Formula  Symmetry  System  expt.  Functional  Result
orthorhombic strontium chloride  Pnnm  Br<sub>Cl</sub> center, 1 of 16 replaced  -  DFT (PBEsol)  energy of substitution 0.40 eV
orthorhombic GeSi<sub>2</sub> (010) surface  Imm2  5.9 Å layer with hydrogen surface passivation  -  HSE06@PBE  calculated E<sub>gap</sub> 2.17 eV
chalcopyrite silver gallium sulfide  -  -  formation enthalpy = -302.8 kJ/mol (298 K, EMF)  PET-OMat-S+D3(BJ) (machine-learned potential)  E<sub>f</sub> -0.58 eV atom⁻¹
monoclinic Sn<sub>3</sub>N<sub>2</sub>P<sub>2</sub>  P2<sub>1</sub>/m  S<sub>P</sub> center (5-fold site), 1 of 8 replaced  -  DFT (r2SCAN)  density of electronic states g(E) within roughly 0.4 eV on either side of the Fermi level 0.124 states/eV per atom